- Ru(10-15): NHNH* → 2 NH*: harmonic transition-state theory on r2SCAN+rVV10//rev-vdW-DF2 (remark: the same calculation in rev-vdW-DF2 missed its lab check on barriers) log10 of the rate constant of the forward reaction in s⁻¹ at 200 °C 6.3, log10 of the rate constant of the forward reaction in s⁻¹ at 300 °C 7.6, log10 of the rate constant of the forward reaction in s⁻¹ at 400 °C 8.5, log10 of the reverse rate constant in s⁻¹ at 300 °C, per site at unit coverages -6.6, log10 of the fraction of gas-phase collisions with the surface that lead to reaction at 300 °C 0.0
- O at the Cu(111)/TiN(111) coincidence interface with Ti-terminated TiN, one solute per 0.66 nm² of interface, lattice-matched at 4:3 surface cells with a 30° twist, mismatch strain of -2.4% and -2.4% taken up by TiN: RPBE (remark: the same calculation in r2SCAN missed its lab check; an idealized interface, with no sites tried inside the TiN; the conductor would break within itself first) Δ(2γ_int) per solute atom in the Rice-Wang model, solute on the TiN fracture surface (negative = embrittling) -2.58 eV
- initially bare Si0.5Ge0.5(100), with buckled dimers (p(2×2)), after adsorbing 8.2 F per nm², reaction HF(g) → F(surface) + 1/2 H2(g), surface unit cell of 1.23 nm²: rev-vdW-DF2//r2SCAN+rVV10 (remark: r2SCAN+rVV10 missed its lab check on metals; a rebuilt layer, which a real surface needn't reach; one random arrangement of the alloy) ΔE_r averaged over coverage from 0 to this value -1.57 eV
- an isolated pair of neutral Mn and Ga atoms, lowest electronic state found, relative to the separate atoms: scalar-relativistic r2SCAN (remark: not checked against measurements) pair interaction energy at an interatomic distance of 2 Å -0.077 eV, pair interaction energy at an interatomic distance of 2.2 Å -0.647 eV
- Mo on B's site in free-standing monolayer h-BN: dielectric-dependent range-separated hybrid r2SCAN (remark: such values missed their lab check) (+/0) defect level above the top of the valence band 1.87 eV, (+1/0) charge transition level relative to the vacuum level -5.97 eV
- Al0.75Sc0.25N in the flat-layer P6_3/mmc-type hexagonal structure (planarity imposed), 8.33% of cation sites occupied by B, zero external stress, random alloy modelled by one Al32Sc12B4N48 SQS: r²SCAN (remark: not checked against measurements) cell parameter a 3.352 Å, c-axis lattice parameter 4.356 Å
- He + Kr system (two neutral atoms in free space), head-on approach along the lowest potential curve found, at the stated c.m. energy: scalar-relativistic CCSD(T) (remark: the same calculation in r2SCAN missed its lab check on noble gases' repulsion below 80 eV) r_min at 3000 eV 0.1377 Å
- the reactant complex of the gas-phase silylation ScCl3 + Si2H6 → Sc(SiH3)Cl2 + SiH3Cl, singlet: PBE0-D3(BJ)//ωB97X-D3(BJ) (remark: not checked against measurements) relative enthalpy at 298 K (vs. separated reactants) -48.9 kJ mol⁻¹
- α-cristobalite SiO2(101) with 4.9 single silanols per nm², reaction O-H* + SiH3(NiPr2) → O-SiH2(NiPr2)* + H2 (first ligand exchange), 1.63 nm² cell: r2SCAN+rVV10 energy of the slab's highest occupied state with respect to vacuum after reaction and desorption of any gaseous byproduct -5.98 eV, vacuum-referenced LUMO level of the slab after the step and desorption of any gaseous product -1.03 eV, difference in surface-normal dipole per cell, reacted surface without any gaseous product minus the step's starting surface (positive towards the vacuum) 0.51 e Å
- the aqueous cleavage of the Si-O bond of Si(OH)3-OSi(OH)3 (a cluster model of SiO2) by HF with H3O⁺, 3 further explicit waters, etchant at 1 mol/L, its parts already together, associative path: ωB97M-V/SMD//B3LYP-D4 (remark: this method missed its lab check) Gibbs energy ΔG at 25 °C of the third intermediate (an adduct) referenced to infinitely separated reactants 33.5 kJ mol⁻¹, ΔG of the product complex vs. separated reactants (25 °C) 9.7 kJ mol⁻¹
- amorphous oxide with a metal composition of In:Ga:Zn = 3:2:1, In atom (bonded to 5 O; 3.72 Å from the defect) at an O vacancy holding two H (charge 0; as two H on metals; the missing O was bonded to 2 In, 1 Ga and 1 Zn; nearest metals Zn at 1.9 Å, Ga at 2.1 Å, In at 2.5 Å, In at 3.1 Å and In at 3.6 Å): r²SCAN (remark: not checked against measurements; a learned potential made the glass; with the core hole its sign may differ) initial-state In 1s core-level binding energy shift relative to the In average in the defect-free film 0.20 eV, In 1s binding energy shift in the initial-state approximation, relative to the same atom without the defect 0.03 eV
- α-Al2O3 [R-3c], C on O's site next to interstitial H, in its lowest form at each charge: HSE06 (remark: the supercell may bias an open shell's anisotropy; not checked against measurements) dE_f/dε for biaxial strain in the (001) plane, tension positive, q = 0 -114 meV/%, lowest slope of formation energy vs. tensile strain among defect orientations, uniaxial stress along [100], charge 0 -64 meV/%, maximum ∂E_form/∂ε over orientations, uniaxial tension along [100] with lateral relaxation, charge state 0 -17 meV/%
- N_O defect in a-In-Ga-Zn-O with a cation ratio of In:Ga:Zn = 1:2:1, n-type limit (E_F at the CBM), chemical potentials set by ½N2 and ½O2, original first shell of the O site: Ga at 1.86 Å, In at 2.06 and 2.16 Å: HISS (remark: a learned potential made the glass; not checked against measurements, and a related check on crystals missed; a single hole may be bound too weakly; one site in one model; may include the glass's own relaxation) E_f (q = 0) 4.74 eV
- (0001)-oriented graphite, one impact of a neutral 5 eV Ar atom, θ_i = 60° from the normal, impact parameters b_1 = 1.42 Å and b_2 = 1.17 Å (both top-layer C), T_s = 0 K, at F_max on the projectile: r²SCAN (remark: not checked against measurements; one trajectory, not a mean) PE vs. resting slab + distant projectile 1.02 eV
- gaseous CoCp, name: (cyclopentadienyl)cobalt: PBE0-D3(BJ)//ωB97X-D3(BJ) (remark: not checked against measurements) EA (vertical) 0.74 eV
- InGaZnO4 with an amorphous structure, O atom (bonded to 1 In and 3 Zn; 3.71 Å from the defect) at interstitial H (charge +1; as a hydroxyl; nearest metals Ga at 2.3 Å, Ga at 2.4 Å, Zn at 2.6 Å, Zn at 2.6 Å and Ga at 2.9 Å): HSE06 on r2SCAN geometries (remark: such values missed their lab check; a learned potential made the glass) electric quadrupole coupling constant C_Q of the O-17 nucleus 2.87 MHz
- cubic rhodium (Rh) [Fm-3m, cubic], freestanding (110) thin film (t = 0.67 nm), 5 atomic layers thick, top surface covered by an ordered nitrogen overlayer at 9.8 atoms nm⁻², T = 300 K, current ∥ [1-10]: PBEsol on rescaled r2SCAN geometries (remark: not checked against measurements; functionals differ widely on its moments) ballistic conductance per width G/W at -0.2 eV relative to the Fermi level 13.8 G₀/nm, ballistic conductance per width G/W at -0.1 eV relative to the Fermi level 12.7 G₀/nm, ballistic conductance per width G/W at +0.1 eV relative to the Fermi level 12.3 G₀/nm, ballistic conductance per width G/W at +0.2 eV relative to the Fermi level 11.9 G₀/nm
- Ba2HfO4 member of the Ruddlesden-Popper homologous series, stress-free I4/mmm structure, axes of the undistorted Ruddlesden-Popper cell, a ≤ b: PBEsol lattice parameter along the a axis 4.149 Å, b-axis lattice constant 4.149 Å, c-axis lattice constant 13.337 Å, volume per formula unit 114.80 Å3
- the reaction SiH3I* → SiH3* + I* on Si-terminated ZrSi2(021) (axes c < a < b): harmonic transition-state theory on rev-vdW-DF2 (remark: this method missed its lab check on barriers) log10 of the rate constant of the forward reaction in s⁻¹ at 200 °C 12.2, log10 of the rate constant of the forward reaction in s⁻¹ at 300 °C 12.2, log10 of the rate constant of the forward reaction in s⁻¹ at 400 °C 12.2, log10 of the reverse rate constant in s⁻¹ at 300 °C, per site at unit coverages -3.3, log10 of the fraction of gas-phase collisions with the surface that lead to reaction at 300 °C -0.1
- t-ZrO2:La (P42/nmc) with 6.25% La on the cation sublattice and 1.56% charge-compensating V_O on the O sublattice, ε_xx = ε_yy = -2% referred to the polar phase's (111) plane, this phase's own lowest-energy orientation, one SQS realization, Zr30La2O63: r2SCAN+rVV10 average Bader charge of La 2.15 e, average Bader charge of Zr 2.69 e, average Bader charge of O -1.35 e
- a-Ta2O5 (4.7 OH/nm²), reaction O-H* + Mo(NtBu)2(NMe2)2 → O-Mo(NtBu)2(NMe2)* + HNMe2 (Mo(NtBu)2(NMe2)2 = bis(tert-butylimido)bis(dimethylamido)molybdenum), 1.27 nm² surface unit cell: r2SCAN+rVV10 (remark: one patch of a glass that a learned potential made; the slab has a lower form) d_Mo-O (new bond, product state) 1.95 Å
- amorphous Ga-Zn oxide (Ga:Zn = 1:1), Zn atom (with a share of the trapped electrons; neighbours O at 1.87, 1.91 and 2.28 Å; nearest metal Ga at 2.51 Å; 1.9 Å from the defect) at an O vacancy holding one H (charge -1; as H on metal; the missing O was bonded to 2 Ga and 2 Zn; nearest metals Ga at 1.5 Å, Ga at 1.6 Å, Zn at 1.9 Å, Zn at 2.4 Å and Zn at 2.9 Å): r²SCAN (remark: such values missed their lab check; a learned potential made the glass; metals trap two of the electrons, and in HSE06 such forms are almost never as stable as charge +1) C_Q(⁶⁷Zn) 33.3 MHz, electric field gradient asymmetry parameter 0.44
- Co + Re system (two neutral atoms in free space), head-on approach along the lowest potential curve found, at the stated c.m. energy: scalar-relativistic PBE0 (remark: not checked against measurements) r_min at 300 eV 0.848 Å, r_min at 1000 eV 0.644 Å, r_min at 3000 eV 0.4689 Å
- the reaction Mo(C2H5)F3* → Mo(C2H5)F2* + F* on Mo(110): harmonic transition-state theory on r2SCAN+rVV10//rev-vdW-DF2 (remark: the same calculation in rev-vdW-DF2 missed its lab check on barriers; the saddle has no imaginary mode on a rigid slab) log10 of the rate constant of the forward reaction in s⁻¹ at 200 °C 7.9, log10 of the rate constant of the forward reaction in s⁻¹ at 300 °C 8.9, log10 of the rate constant of the forward reaction in s⁻¹ at 400 °C 9.6, log10 of the reverse rate constant in s⁻¹ at 300 °C, per site at unit coverages 8.3